First-principles data

Within r2SCAN meta-GGA, a Sc(Fe) center (next to 8 Fe) in D03 Fe3Ga (1 in 24) is found to have an average DOS within approximately ±0.4 eV of the Fermi level of 0.755 states/eV per atom, a spin polarisation near the Fermi level of -55.24 %, a net spin magnetisation per cell of 57.8 μ_B and a max. atomic spin moment m_s of 2.793 μ_B. hexagonal Zr3NbC2N2 (space group P-6m2) was studied in BLYP, where its average DOS within approximately ±0.4 eV of the Fermi level equals 0.318 states/eV per atom. orthorhombic Au3InBi2 (space group Cmcm) was studied in rSCAN, where its average DOS within approximately ±0.4 eV of the Fermi level equals 0.356 states/eV per atom. Within r2SCAN+SOC, a P(B) center in tetragonal LaIr4B4 (space group P4_2/n) (1 in 16) is found to have an average DOS within approximately ±0.4 eV of the Fermi level of 0.311 states/eV per atom. Within DFT-LDA, tetragonal LaCu2GeSi (space group I4mm) is found to have an average DOS within approximately ±0.4 eV of the Fermi level of 0.271 states/eV per atom. Within LAK, rock-salt TaC (space group Fm-3m) is found to have an average DOS within approximately ±0.4 eV of the Fermi level of 0.301 states/eV per atom. Within DFT (PBEsol), Sn substituting for Ga (site 4 of 6) in Ga6N3As2Sb (space group Cm) (1 in 18) is found to have an average DOS within approximately ±0.4 eV of the Fermi level of 0.073 states/eV per atom. A Br(Te) center (next to 1 Mo and 2 Ta) in triclinic TaMo3Se6Te2 (space group P1) (1 in 4) was studied in r2SCAN+D3(BJ), where its average DOS within approximately ±0.4 eV of the Fermi level equals 0.227 states/eV per atom. A neutral V(Ag) center in tetragonal TiAgAl2 (space group P4mm) (32-atom cell) was studied in HSE06 hybrid DFT, where its average DOS within approximately ±0.4 eV of the Fermi level equals 0.430 states/eV per atom. Within MS0, rhombohedral Rh6Al6SiGe2 (space group R-3) is found to have an average DOS within approximately ±0.4 eV of the Fermi level of 0.397 states/eV per atom. tetragonal Pt9Sn2Sb (space group P4/mmm) was studied in r2SCAN meta-GGA, where its average DOS within approximately ±0.4 eV of the Fermi level equals 0.424 states/eV per atom. Within HSE06 hybrid DFT, tetragonal TaCoAl5 (space group P4/mmm) is found to have an average DOS within approximately ±0.4 eV of the Fermi level of 0.362 states/eV per atom.